Calculations on HfI4 on an isolated monolayer of MoS2 (molecular adsorbate, areal density 0.72 nm⁻²) with r²SCAN+rVV10 yield a minimum non-bonding separation of adsorbate I from surface S of 3.86 Å and a largest change in Hf-I bond length on adsorption of 0.003 Å.